Calculated properties

optB86b-vdW predicts that bilayer SnS2 (parallel, AbC BcA stacking) (stacking order: bottom → top, anions: uppercase) (remark: not checked against measurements) has an in-plane rigid-layer mode frequency of 16.7 cm-1 and a wavenumber of the rigid-layer breathing mode of 31.9 cm-1.
rev-vdW-DF2 predicts that the band of the bend of SiH bonded to three Si (2 modes per cell) at the reacting site before the step H* + Cl* → HCl(g) (at neighbouring atoms of two dimers in one row (Si-H and Ge-Cl)) on otherwise adsorbate-free Si(001)(2×1) (A_cell = 2.4 nm²) (remark: not checked against measurements) has an out-of-plane IR intensity per cell of 0.0 km/mol.
HSE06-D3(BJ)//r2SCAN+rVV10 gives a neutral C atom on Ge's site in (2×1) phase of Cl-covered Ge(001) (lateral cell area of 1.28 nm²) (remark: r2SCAN+rVV10 missed its lab check) an E(top layer) − E(layer 9) of 0.11 eV, a segregation energy from layer 9 to layer 2, negative if favorable of -0.47 eV, a segregation energy to the 3rd atomic layer from the 9th, between the dimer rows (negative = energetically favored) of 0.40 eV, a layer-9-to-layer-3 segregation energy, beneath-dimer-row position, negative values favour segregation of -0.46 eV, a segregation energy from layer 9 to layer 4 (between dimer rows), negative if favorable of 0.30 eV and a segregation energy from the ninth to the fourth atomic layer (under a dimer row), negative if favourable of -0.38 eV.
LAK + Boltzmann transport with a constant mean free path predicts that LaPd2Si2 in I4/mmm, tetragonal (DFT-r2SCAN optimised crystal structure) (remark: the same calculation in r2SCAN missed its lab check) has an ordinary RH at 295 K (H ∥ a, low-field limit, negative if electron-like) of 1.57 ×10⁻¹⁰ m³/C, an initial slope dρ_H/dB of the ordinary Hall resistivity at 295 K for B ∥ c (negative if electron-like) of -1.53 ×10⁻¹⁰ m³/C and a low-field ordinary Hall constant at 295 K, averaged over field directions (positive if hole-like) of 0.541 ×10⁻¹⁰ m³/C.
LDA gives wurtzite GaN with Lu on 33.3% of the cation sites ((0001) film at +1% biaxial strain, one quasi-random Ga32Lu16N48 cell, single domain) (remark: not checked against measurements) a 33 component of the piezoelectric stress tensor e of 2.12 C/m2, a 31 component of the piezoelectric stress tensor e of -0.57 C/m2, a 15 component of the piezoelectric stress tensor e of -0.24 C/m2 and a clamped-film piezoelectric coefficient e31,f of -1.81 C/m2.
r2SCAN on HSE06 geometries gives Fe on Si's site in 4H-SiC in P63mc (4H polytype, charge +2, spin 1, on the hexagonal site of Si, about C3v symmetry, nucleus: Si with 4 C at 1.88 to 1.89 Å, 5.33 Å from the atom with the most spin, mean of 9 alike) (remark: may be spin-contaminated) a net unpaired spin inside the atomic Voronoi polyhedron of 0.001 electrons.
LDA predicts that m-Hf0.75Zr0.25O2 (space group P21/c) with uncompensated oxygen vacancies at 3.12% of oxygen sites (zero external stress, random alloy modelled by one Hf24Zr8O62 SQS) (remark: not checked against measurements) has a ΔE vs. Pca2_1 of -36.1 meV per formula unit.
RPBE predicts that Al_Ru substitutional defect at the coincidence-site interface of RuAl(110) and cubic (3C) SiC(111) with Si termination (1 antisite/1.64 nm², 13:20 surface-cell match, twist angle 16.1°, strain in SiC of 0.8% and -1.3%) (remark: the same calculation in r2SCAN missed its lab check; an idealized interface, with no sites tried inside the SiC) has a Rice–Wang change in the work of separation per antisite atom on the RuAl fracture surface (negative if embrittling) of -0.58 eV.
r2SCAN+rVV10 predicts that layered hexagonal (held flat) Al0.83Sc0.17N with Ga on 33.3% of the cation sites (stress-free, one quasi-random Al24Ga16Sc8N48 cell) has an a-axis lattice constant of 3.368 Å and a c of 4.363 Å.
HSE predicts that a nitrogen-on-aluminum antisite in w-aluminum nitride (total magnetic moment 1 μB for q = -1 and 2 μB for q = -2) (remark: the carrier changes its orbital on the way; one vibration describes it poorly; such barriers missed their lab check, and real ones can be far lower) has a height of the crossing point above the initial-state minimum in the configuration coordinate diagram, electron capture at q = -1 of 0.31 eV.
ωB97M-V//ωB97X-D3(BJ) gives the reactant complex of the gas-phase oxygen transfer Rh(acac)(CO) + N2O → RhO(acac)(CO) + N2 (singlet; acac: acetylacetonate) (remark: not checked against measurements) an enthalpy relative to the separated reactants at 298 K of -88.4 kJ mol⁻¹.
RPBE//PBE0-D3(BJ) gives the gas-phase reaction Ni2Cl4 → 2 NiCl2 (remark: not checked against measurements; a ground state's spin is unsure) a ΔH_diss(298 K) of 68.8 kJ mol⁻¹.
CCSD(T)//ωB97X-D3(BJ) gives the gas-phase dissociative ionization e⁻ + SiFClBr → SiClBr + F⁺ + 2 e⁻ (remark: not checked against measurements) a thermochemical reaction threshold ΔE(0 K) of 21.96 eV.
HISS gives a Si dangling bond (backed by two Si and one O) with added SH near the interface of HfO2 on Si(001) (d = 0.5 Å into Si, interface 1: upper Si(001)/HfO2) (remark: one site in one model; shallow levels aren't counted; a lower structure may be missing; the passivant also bonds to other atoms) a stable charge state throughout the Si band gap of 0.00 e.
rev-vdW-DF2//r2SCAN+rVV10 gives the reaction O-H* + BuCN → O-(BuCN·H)* (BuCN = pentanenitrile) on OH-terminated amorphous SiO2 (4.1 OH nm⁻²) (slab cell with a surface area of 1.45 nm²) (remark: not checked against measurements; one patch of a glass that a learned potential made; the slab has a lower form) a reaction energy to the adsorbed products, relative to the separated reactants of -0.38 eV.
r2SCAN+rVV10 on r2SCAN geometries predicts that brittle cleavage on a (0001) plane containing an interstitial hydrogen layer in ruthenium in P6_3/mmc, hexagonal (hydrogen sheet concentration 31.58/nm², equivalent to 2 in each primitive planar cell, neutral supercell, split at an interlayer distance of 2.13 Å) (remark: not checked against measurements) has a relaxed cleavage energy (sum over both faces) of 1.538 J/m2.
scalar-relativistic PBE0 predicts that the sulfur–arsenic neutral-atom pair in isolation (head-on impact, CM-frame energies, lowest electronic state obtained) (remark: not checked against measurements) has a closest-approach distance at 1000 eV of 0.508 Å and a closest-approach distance at 3000 eV of 0.3353 Å.
HSE predicts that substitutional phosphorus on the silicon site next to hydrogen in an interstitial position in beta-silicon nitride (ground-state structure at each charge state q) (remark: not checked against measurements) has a lowest eigenvalue of the elastic dipole tensor in charge state 0 (positive for lattice expansion) of -6.1 eV, a second-largest principal component of the elastic dipole tensor for charge state 0 (positive if the defect expands the lattice) of 6.4 eV and a maximum eigenvalue of the elastic dipole tensor Pij for q = 0 (positive = expansive) of 10.1 eV.
rev-vdW-DF2 predicts that phosphorus replacing one titanium atom 1.3 Å below the silicon-terminated (021) face of C49-TiSi2 (axes a < c < b, P relaxes off the site) (remark: this method missed its lab check on pure metals; the real surface would probably be partly covered by its own adatoms; metastable, as the impurity lies lower away from the site; reference state: metastable, as a structure with a displaced host atom lies over 1 eV lower) has a segregation energy E_seg with respect to the same type of site at a depth of 4.5 Å (negative if this site is favoured) of -2.01 eV.
rev-vdW-DF2//r2SCAN+rVV10 gives the reaction SiH4(g) → SiH3* + H* (dissociative adsorption) at the two atoms of one dimer (bare Ge and bare Ge) on unpassivated, adsorbate-free Ge(001) surface, 2×1 (lateral cell area of 2.56 nm²) (remark: not checked against measurements) an E_ads before reaction (negative = bound) of -0.28 eV and an energy of the product relative to the separated reactants of -1.16 eV.
PBE0-D3(BJ)/SMD//B3LYP-D4 with no outer waters gives the aqueous equilibrium [Co(H2O)6]³⁺ + C2H4O7P2⁴⁻ ⇌ [Co(C2H4O7P2)(H2O)3]⁻ + 3 H2O (ligand, in any protonation state: 1-hydroxyethane-1,1-diphosphonate) (remark: the same calculation in ωB97M-V/SMD missed its lab check; the method's mean absolute error on like measurements is 8.8 log units; a ligand is largely a radical, so the oxidation state is only formal) a log K for binding at 25 °C of 67.6.
harmonic transition-state theory on r2SCAN+rVV10//rev-vdW-DF2 gives the step in which adsorbed AlH(CH3)2 and adsorbed TaCl5 react to give adsorbed AlH(CH3)2Cl and adsorbed TaCl4 on Al-terminated Al3Ta(110) (remark: the same calculation in rev-vdW-DF2 missed its lab check on barriers; the program warned about an electronic state) a common logarithm of the rate constant of the back reaction in s⁻¹ per site, at 300 °C and unit coverages of 1.4.
ωB97M-V//ωB97X-D3(BJ) predicts that the gas-phase dissociative ionization e⁻ + TeH(SH) → TeH⁺ + SH + 2 e⁻ (remark: not checked against measurements) has a thermochemical reaction threshold ΔE(0 K) of 11.15 eV.
r2SCAN on r2SCAN+rVV10 geometries predicts that a W atom (bonded to 5 Cl, and to Ni of the surface) of intact adsorbed WCl5 on bare NiAl(110) (coverage 1.08 per nm²) has a net Bader charge of the tungsten atom in the ground state of 1.65 e and a ground-state spin moment on the tungsten atom of 1.50 μ_B.